DFT results

[HSE06 on r²SCAN geometries] MgZnO2:Ge (space group Pmc2₁) with Ge substituting 6.25% of Zn, [Ge_Zn] = 1.3×10²¹ cm⁻³, ordered alloy, periodic array of neutral dopants, at the undoped r2SCAN lattice, site symmetry m, no spin-orbit coupling (remark: not checked against measurements; another form is close in energy, and other methods may prefer it): calculated mean energy of the lowest impurity band in the gap (above the valence band edge) = 0.23 eV, calculated bottom of the lowest impurity band in the gap (above the valence band edge) = 0.15 eV, calculated top of the lowest impurity band in the gap (above the valence band edge) = 0.32 eV, filling of the lowest impurity band in the gap = 100 %, share on Ge of the lowest impurity band in the gap = 6 %, share on Ge's neighbors of the lowest impurity band in the gap = 23 %